First-principles data

DFT (r2SCAN) gives a substitutional vanadium impurity at the Si site in 4H-silicon carbide (Si(k) site, total magnetization 0 μ_B (q = +1) and 1 μ_B (q = 0)) (remark: such values missed their lab check) a relaxation energy (charge +1, from the geometry of charge 0) of 0.32 eV, a Huang Rhys factor (charge +1, from the geometry of charge 0) of 3.7, an effective phonon energy (charge +1, along the +1/0 configuration coordinate) of 78 meV, a relaxation energy (charge 0, from the geometry of charge +1) of 0.32 eV, a Huang Rhys factor (charge 0, from the geometry of charge +1) of 3.7 and an effective phonon energy (charge 0, along the +1/0 configuration coordinate) of 77 meV. scalar-relativistic r²SCAN predicts that a free pair of neutral aluminum and vanadium atoms (lowest electronic state located, positive if the negative end points away from V) has a dipole moment (1 Å apart) of 2.55 D, a dipole moment (1.1 Å apart) of 2.55 D, a dipole moment (1.2 Å apart) of 2.81 D, a dipole moment (1.3 Å apart) of 3.59 D, a dipole moment (1.4 Å apart) of 3.75 D and a dipole moment (1.5 Å apart) of 3.55 D. CCSD(T)//ωB97X-D3(BJ) predicts that the gas-phase dissociative electron attachment e⁻ + MoCl(NMe2) → MoCl + NMe2⁻ (remark: not checked against measurements) has a thermochemical threshold energy at 0 K of 2.65 eV. hybrid DFT (HSE06) predicts that interstitial H near the interface of HfO2/SiO2 on Si(001) (0.2 Å into the Si from interface 1, the upper (001) face of Si against SiO2, bonded to 2 Si at charge +1, bonded to 1 Si at charge -1) (remark: one site in one model) has a net spin moment (charge state +1) of 0.00 μB, a length of the H atom's shortest bond, to Si (charge state +1) of 1.651 Å and an intrinsic atomic orbital (IAO) charge of the H atom (charge state +1) of -0.16 e. optB88-vdW//rev-vdW-DF2 gives H loss from SiHOCH(CH2N(CH3)2)(CH3)* to give SiOCH(CH2N(CH3)2)(CH3)* + H* on the Ni/Si-terminated (111) facet of NiSi (remark: not checked against measurements; the surface itself rearranges) a reaction energy (each species adsorbed separately) of -1.05 eV. HSE06 (relaxed in HSE06) gives a water interstitial (H2O or 2 OH) in amorphous In-Ga-Zn oxide of atomic ratio In:Ga:Zn = 1:3:6 (at a site beside a void where it rests at charge 0 as two hydroxyls, with O bonded to Ga at 1.86 Å, Ga at 1.90 Å, and O bonded to Zn at 1.97 Å, Zn at 2.04 Å, Zn at 2.07 Å) (remark: a learned potential made the glass; not checked against measurements, and a related check on crystals missed; one site in one model) an energy as two hydroxyls less that as the whole molecule of -1.10 eV. PBE0-D3(BJ)//ωB97X-D3(BJ) gives the gas-phase dissociative ionization e⁻ + RhCp(thf) → RhCp + THF⁺ + 2 e⁻ (thf: tetrahydrofuran) (remark: not checked against measurements) a thermochemical threshold energy at 0 K of 9.78 eV. PBEsol ΔSCF on r²SCAN+rVV10 geometries predicts that an F atom (bonded to Ir of the surface; F-surface Ir 2.00 Å; one of 2 alike) of reacted NF3 (split into NO (with O from the slab, with no bond to the surface) and 3 × F (on Ir)) on (2×2) phase of fcc-site O on Ir(111) at 1/4 ML coverage (surface coverage 0.98 nm⁻²) (remark: its lab check passed, but had no case like this; other products may be lower) has a core-level F 1s binding energy (from the Fermi level, calibrated to one measured line) of 682.52 eV. rev-vdW-DF2//r²SCAN+rVV10 gives the reaction H(g) → H(surface) on initially bare Al(110), after adsorbing 17.8 H per nm² (0.90 nm² cell) (remark: r2SCAN+rVV10 missed its lab check; a rebuilt layer, which a real surface needn't reach) a mean reaction energy (from zero up to this coverage) of -2.41 eV. PBE0-D3(BJ)//ωB97X-D3(BJ) gives gaseous GeH3(OSiMe3) (name: (trimethylsiloxy)germane) (remark: not checked against measurements; the ion is at best metastable) an adiabatic electron affinity of -0.44 eV and an anion vertical detachment energy of 1.56 eV. ωB97M-V//ωB97X-D3(BJ) predicts that the gas-phase dissociative ionization e⁻ + BMe2(NHtBu) → BMe(NHtBu) + CH3⁺ + 2 e⁻ (remark: not checked against measurements) has a thermochemical threshold energy at 0 K of 14.12 eV. DFT (r2SCAN) gives a Ga atom (neighbours O at 1.80, 1.83, 1.85 and 1.86 Å; nearest metal Ga at 2.80 Å; 2.16 Å from the defect) at an O vacancy (charge +2; the missing O was bonded to 4 Ga; nearest metals Ga at 2.2 Å, Ga at 2.2 Å, Ga at 2.5 Å, Ga at 2.7 Å and Ga at 3.5 Å) in amorphous indium gallium oxide with an atomic In:Ga ratio of 1:5 (remark: such values missed their lab check; a learned potential made the glass) a quadrupole coupling C_Q of ⁷¹Ga of -16.8 MHz and a field-gradient asymmetry η of 0.54. r²SCAN-D4//ωB97X-D3(BJ) predicts that the gas-phase dissociative ionization e⁻ + GeMe3Et → GeMe2Et + CH3⁺ + 2 e⁻ (remark: not checked against measurements) has a thermochemical threshold energy at 0 K of 13.31 eV. r²SCAN-D4//ωB97X-D3(BJ) gives gaseous RuCl(OH) (name: chloro(hydroxo)ruthenium) (remark: not checked against measurements) a vertical ionization energy of 9.38 eV, an adiabatic ionization energy of 8.90 eV, a vertical electron affinity of 1.82 eV, an adiabatic electron affinity of 1.93 eV and an anion vertical detachment energy of 2.02 eV. r²SCAN+rVV10 gives a parallel bilayer of CdI2-type PbCl2 on InSe with its upper layer shifted 1/6 of the cell's long diagonal from AbbA AbC stacking (sites lettered from the bottom, anions in capitals, strained to a common lattice, AbbA BcA is at 1/3) (remark: not checked against measurements) an energy relative to AbbA BcA stacking of 48.50 meV per unit cell, an interlayer spacing between the facing atomic planes of 3.475 Å and an electrostatic potential step (vacuum above minus below) of 40.0 mV. transition-state theory on optB88-vdW//r²SCAN+rVV10 predicts that diethyl sulfide adsorbed on Mo (110), bare (1.12 nm² surface unit cell) (remark: not checked against measurements) has a Arrhenius activation energy of molecular desorption (250 °C) of 2.02 eV, a log10 of the rate constant of molecular desorption in s⁻¹ (150 °C) of -6.9, a log10 of the rate constant of molecular desorption in s⁻¹ (250 °C) of -2.3, a log10 of the rate constant of molecular desorption in s⁻¹ (350 °C) of 0.8 and a log10 of the rate constant of molecular desorption in s⁻¹ (450 °C) of 3.1. rev-vdW-DF2 gives N2* dissociation to 2 N* on Ru(0001) pre-covered with 11.8 F atoms/nm² (1.02 nm² surface supercell) (remark: this method missed its lab check on clean surfaces' barriers) an activation barrier from the adsorbed reactant of 3.44 eV, a reverse activation barrier from the separately adsorbed products of 3.45 eV, an energy of the transition state relative to the gas-phase reactant of 3.04 eV and an energy of the transition state less that on the clean surface, both relative to the gas of 2.35 eV. PBE0-D3(BJ)/SMD//B3LYP-D4 predicts that the aqueous oxidation of the Si-Si bond of Si(SiH3)(SnH3)(OH)-SiH3 (a cluster model of SiGeSn) by H2O2 (3 further explicit waters, etchant at 1 mol/L, one-step oxidation) (remark: this method missed its lab check; the change with temperature is unreliable; a lower path may exist) has a log10 of the Eyring rate per bond in s⁻¹ (80 °C, 1 mol/L of etchant) of -6.4. HSE06 + Boltzmann transport with a constant mean free path gives tetragonal CaRh2Si2 (space group I4/mmm) (at the r2SCAN equilibrium geometry) (remark: the same calculation in r2SCAN missed its lab check; the mean Hall coefficient's sign depends on the scattering that is assumed) an apparent carrier density from the size of the mean Hall coefficient at 295 K of 12.2 ×10²² cm⁻³ and a Hall mobility at 295 K per nm of mean free path of 0.303 cm²/(V s). hybrid DFT (HSE06) gives V_Se + V_Se (adjacent, same plane) in freestanding 1L WSe2 (2H phase) (remark: such sites, shapes and spins missed their lab check) a net spin moment (charge 0) of 0.0 μB, a net spin moment (charge -1) of 1 μB and a net spin moment (charge -2) of 0.0 μB. r²SCAN ΔSCF on r²SCAN+rVV10 geometries predicts that a surface Ga atom (bonded to 3 O, and to Cl of the adsorbate; 0.1 Å below the adsorbate-free surface's top heavy atom; one of 2 alike) beside the adsorbed product of the step MoO2Cl2 → MoO2Cl* + Cl* on bare (010) face of beta-Ga2O3 (surface coverage 0.73 nm⁻²) (remark: its lab check passed, but had no case like this; the surface is metastable, as it has a lower form; the product may have lower forms) has a core-level Ga 2p3/2 binding-energy shift (relative to the substrate's own line) of 0.66 eV, an initial-state part of the Ga 2p3/2 shift (relative to the substrate's own line) of 0.77 eV and a final-state (screening) part of the Ga 2p3/2 shift (relative to the substrate's own line) of -0.11 eV. rev-vdW-DF2 gives the elementary step Al(CH3)Cl* + * → AlCl* + CH3* on Al-terminated Al3Ti(110) (remark: this method missed its lab check; the top lies below the separated reactants or products) an activation barrier from the adsorbed reactant of 0.44 eV. DFT-PBEsol gives Ga-substituted wurtzite Al0.67Sc0.33N (16.7% cation-site substitution) ((0001) thin film under -1% biaxial strain, one quasirandom Al24Sc16Ga8N48 supercell) (remark: the same calculation in r2SCAN+rVV10 missed its lab check) an electromechanical coupling kt² of 13.7 %. binary-encounter-Bethe (BEB) theory on Hartree-Fock orbitals with an ωB97M-V threshold gives gaseous Mo(NH3) (name: amminemolybdenum) (remark: not checked against measurements; Hartree-Fock's electronic state may differ from DFT's; a ground state's spin is unsure) a total electron-impact ionization cross section at 50 eV of 10.3 Å², a total electron-impact ionization cross section at 70 eV of 10.3 Å², a total electron-impact ionization cross section at 100 eV of 9.67 Å², a total electron-impact ionization cross section at 200 eV of 7.43 Å², a total electron-impact ionization cross section at 500 eV of 4.30 Å² and a total electron-impact ionization cross section at 1000 eV of 2.59 Å². LAK on r²SCAN geometries gives a Zn atom (bonded to 4 O; 3.89 Å from the defect) at an O vacancy holding one H (charge +1; as H on metal; the missing O was bonded to 2 In, 1 Ga and 1 Zn; nearest metals Ga at 1.8 Å, In at 2.2 Å, In at 2.3 Å, Zn at 2.4 Å and In at 3.6 Å) in melt-quenched amorphous InGaZnO4 (quench rate 270 K/ps) (remark: such values missed their lab check; a learned potential made the glass) a quadrupole coupling C_Q of ⁶⁷Zn of 27.5 MHz. DFT (r2SCAN) gives In migration by the vacancy mechanism in TiSi2 (space group Fddd) (on Si's site, paired with a vacancy of Si, axes a < b < c) (remark: not checked against measurements; activation energies built on it missed their lab check) a migration barrier (within the (001) plane) of 0.89 eV, a upper bound on the migration barrier (in all three dimensions) of 1.11 eV and a top of the highest hop in which the guest moves (above the lowest guest-vacancy pair) of 0.89 eV. HISS gives a substitutional nitrogen impurity (N_O) in amorphous In-Ga-Zn-O of composition In:Ga:Zn = 2:1:2 (on a threefold O site with Ga (1.78, 1.91 Å) and In (2.15 Å) neighbors in the defect-free host, Fermi energy at the conduction band edge, with respect to ½N2 and ½O2) (remark: a learned potential made the glass; not checked against measurements, and a related check on crystals missed; a single hole may be bound too weakly; one site in one model) a formation energy (charge 0) of 4.96 eV. RPBE + dilute-defect thermodynamics with r²SCAN vibrations predicts that interstitial Hf in orthorhombic HfAl (space group Cmcm) (most favourable hollow-site position identified, excluding dumbbell configurations) (remark: not checked against measurements) has a log10 of the equilibrium concentration per lattice site at 400 °C (stoichiometric crystal) of -29.0, a log10 of the equilibrium concentration per lattice site at 400 °C (0.2 at.% excess Al) of -31.9 and a log10 of the equilibrium concentration per lattice site at 400 °C (0.2 at.% excess Hf) of -26.1. PBEsol at r²SCAN's lattice gives a substitutional C impurity at the Al site paired with a substitutional C impurity at the O site in α-alumina (charge state +3, C1 symmetry) (remark: the structure may be metastable in r2SCAN) a mean distance from C to 2 O neighbours (for the defect's C with the shorter distance to its nearest O) of 1.396 Å and a mean distance from C to 2 O neighbours (for the defect's C with the longer distance to its nearest O) of 1.481 Å. r²SCAN+rVV10 predicts that SiMe3(NMe2) adsorbed on hydroxylated hexagonal La2O3(0001), with 10.0 OH per nm² (coverage 0.83 per nm², intact) (remark: one of several forms of this termination; the surface is metastable, as it has a lower form) has a deformation energy of the surface of 0.03 eV, a deformation energy of the adsorbate of 0.01 eV, an interaction energy of the deformed adsorbate and surface of -0.83 eV and a nonlocal dispersion term of the adsorption energy of -0.43 eV. PBEsol on r²SCAN geometries gives the model's 2 O atoms bonded to four Mo and one Al in the amorphous Al2O3 in a stack of amorphous Al2O3 between Mo(110) electrodes with 6.2 more O per nm² (remark: atoms' shifts narrowly missed their lab check; one small model of the interface; the stack has a lower, rebuilt form; the shift's zero is unsure by a few tenths of an eV) a mean initial-state O 1s binding-energy shift (relative to the mean line 3 to 5.5 Å from the metal in the amorphous Al2O3) of 1.05 eV, a lowest initial-state O 1s binding-energy shift (relative to the mean line 3 to 5.5 Å from the metal in the amorphous Al2O3) of 0.81 eV and a highest initial-state O 1s binding-energy shift (relative to the mean line 3 to 5.5 Å from the metal in the amorphous Al2O3) of 1.28 eV. DFT (r2SCAN) gives a substitutional N impurity at the O site in rutile titanium dioxide (remark: this charge state isn't settled) a Bader charge of the N atom (defect charge +5) of 0.36 e, a Bader charge of the N atom (defect charge +4) of 0.17 e and a Bader charge of the N atom (defect charge -1) of -1.36 e.